{"compound": "baddeleyite-type HfO₂", "system": "Ti(Hf)–V(O) center, 4-coordinate O site, mean O–Hf bond length 2.20 Å, spin-only moments 1 μB (charge -1) and 2 μB (charge -2)", "method": "HISS", "mass-weighted displacement ΔQ between the charge states (-1/-2) [amu^½ Å]": 1.62, "largest displacement of an atom between the charge states (-1/-2) [Å]": 0.14}
{"compound": "baddeleyite (ZrO₂)", "system": "Nᵢ, total magnetic moment 0 μB for q = -1 and 1 μB for q = -2", "method": "HISS", "remark": "one charge is never the lowest (negative U)", "mass-weighted displacement ΔQ between the charge states (-1/-2) [amu^½ Å]": 7.22, "largest displacement of an atom between the charge states (-1/-2) [Å]": 1.24}
{"compound": "2H-AlN", "system": "Zn(Al)–V(Al) center, spin-polarized, total moment 2 μB at charge state -2 and 1 μB at charge state -3, not the lowest-energy structure but a metastable one at charge state -3", "method": "DD-r2SCAN", "remark": "the pair isn't bound at some charges", "mass-weighted displacement ΔQ between the charge states (-2/-3) [amu^½ Å]": 1.14, "largest displacement of an atom between the charge states (-2/-3) [Å]": 0.12}
{"compound": "corundum (Al2O3)", "system": "Bi substituting for Al, net spin 0 μB at charge 0 and 1 μB at charge -1", "method": "HISS", "mass-weighted displacement ΔQ between the charge states (0/-1) [amu^½ Å]": 3.86, "largest displacement of an atom between the charge states (0/-1) [Å]": 0.24}